Computed values

* UPtAs (space group C2/m, No. 12): r²SCAN E_form -1.0 eV per atom
* YbP₂O₄Cl (space group Imma, No. 74): r²SCAN E_form -2.2 eV per atom
* SrInCrO₄ (space group Pnma, No. 62): r²SCAN E_form -2.4 eV per atom
* KTaO₂ (space group R3̄m, No. 166): r²SCAN+rVV10 E_form -2.3 eV per atom
* Rb2LiScI6 (space group I4/m): r²SCAN+rVV10 E_form -1.5 eV per atom
* LuYMn₂Co₈ (space group P6/mmm, No. 191): r²SCAN E_form -0.1 eV per atom
* LaPdSb (space group P6₃/mmc, No. 194): r²SCAN E_form -1.3 eV per atom
* Eu₂MoO₄S₂ (space group I4̄2m, No. 121): r²SCAN E_form -2.2 eV per atom
* anti-K2NiF4-type Ca₄P₂O: vdW-DF-cx E_form -1.8 eV per atom
* fergusonite LaNbO₄ (space group C2/c, No. 15): r²SCAN E_form -3.4 eV per atom
* Sr₃Au₈Sn₃ (space group C2/m, No. 12): r²SCAN E_form -0.6 eV per atom
* K₂GdCuMo₂O₁₀ (space group P1̄, No. 2): r²SCAN E_form -2.2 eV per atom
* Ra₂MgMoO₆ (space group P6₃mc, No. 186): r²SCAN+rVV10 E_form -2.8 eV per atom
* Sr₂TiReO₆ (space group I4/m, No. 87): r²SCAN E_form -2.9 eV per atom
* Ba₂Pt (space group R3̄m, No. 166): PBE E_form -0.7 eV per atom
* Pb₂SnF₆ (space group Cmcm, No. 63): PBE E_form -2.3 eV per atom
* SrCu2O2 (space group I41/amd): r²SCAN E_form -1.5 eV per atom
* CaSnS₂ (space group Pmmn, No. 59): vdW-DF-cx E_form -1.4 eV per atom
* Cs₂Np₃O₁₁ (space group P4mm, No. 99): r²SCAN E_form -2.7 eV per atom
* NaCrH₄ (space group Cm, No. 8): r²SCAN E_form -0.1 eV per atom
* Ca₂RuO₃I (space group Cmcm, No. 63): r²SCAN+rVV10 E_form -2.1 eV per atom
* Cu₂OF₂ (space group Fddd, No. 70): r²SCAN E_form -1.3 eV per atom
* Lu₃Pt₄Si₄ (space group Immm, No. 71): r²SCAN E_form -1.2 eV per atom
* chalcopyrite BeSiAs₂: PBE E_form -0.2 eV per atom